DFT results

At the optB88-vdW level, AgBaBi (No. 194) (under an applied pressure of 1 GPa) (remark: without LO-TO splitting) shows a highest phonon wavenumber at q = 0 (without LO–TO splitting) of 125 1/cm.
According to rev-vdW-DF2, a 2D sheet of S2Sn has a m_e* of 0.42 m_e.
According to PBE+SOC, GeBiSbTe4 (I-4m2) (remark: doubtful: it includes the strain energy of another functional's geometry) has a ΔE_f of -0.02 eV atom⁻¹.
According to DFT (PBE), Hf2N5Ti2V (No. 166) (-1.5% strain applied along the [11-20] axis) has a density of electronic states g(E) within roughly 0.2 eV on either side of the Fermi level of 0.456 states/eV per atom, a strain energy per atom of 2.979 meV per atom and a σ (uniaxial, tension positive) of -6.125 GPa.
According to DFT-LDA, AlLi2SbZn2 (No. 160) (-1% strain applied along the [0001] axis) has a lattice parameter a of 4.359 Å, a lattice parameter c of 19.06 Å, a density of 4.660 g cm⁻³, a mean distance to the closest neighbouring atom of 2.614 Å, a minimum first-shell coordination distance d_min of Li of 2.666 Å and a distance from Li to its farthest first-shell neighbor of 3.283 Å.
At the r2SCAN+D3(BJ) level, a sheet of In3GaTe4 (on the lattice of In3GaSe4) shows a calculated minimum direct band gap of 1.238 eV.
According to DFT-LDA, AlNbO6Pb2 (No. 25) (same cell size and shape as ScPb2NbO6) (remark: doubtful) has a m_e* of 1.28 m_e.
According to r2SCAN meta-GGA, anduoite (As2Ru) has a lowest ω_opt(Γ) (< 0 if imaginary) of 134.4 1/cm.
At the EAM (force field) level, CsCl-type AlCo (+3% strain applied along the [111] axis) shows an atomic volume of 11.1 Å^3/atom.
At the DFT (PBEsol) level, C7PbSi6 (No. 160) (biaxial ε_∥ = -1.5%, (0001) plane) shows an ε_zz (z normal to the (0001) plane) of 0.389 %.
According to HSE06@PBE, a 2D sheet of Ga6SSe2Te3 (both in-plane lattice constants changed by +1%) has a calculated minimum direct band gap of 2.111 eV.
At the LAK level, CaHfO6PbTi (No. 6) (under an applied pressure of 6 GPa) (remark: doubtful: the cells may differ in a second way, such as a distortion that only some of them made, so their differences needn't come from the stated change) shows a m_e* of 0.90 m_e.